DFT results

According to AM05, PtNiCu2 (space group Pmm2, #25) has a mean density of states in a window of roughly ±0.4 eV centred on EF of 1.137 states/eV per atom, an electron spin polarization in an energy window around EF of -16.18 % and a highest spin moment of any atom of 0.242 μ_B.